{"formula": "rhombohedral NaAuC2N2", "sg": "R-3", "case": "under 5 GPa", "xc": "HSE06", "calculated bandgap [eV]": 1.3}
{"formula": "Mo2SSe3", "case": "two-dimensional crystal", "xc": "r2SCAN+rVV10", "remark": "doubtful", "CBM depth below vacuum [eV]": 3.9}
{"formula": "tetragonal Cd2ZnTe3", "sg": "I-4m2", "xc": "Stillinger-Weber (force field)", "V/N [A^3/atom]": 32}
{"formula": "tetragonal RbCdSb", "sg": "P4/nmm", "case": "+2.4% biaxial strain parallel to (001)", "xc": "LDA", "remark": "doubtful", "E(ε) − E(0) [meV per atom]": 5.890}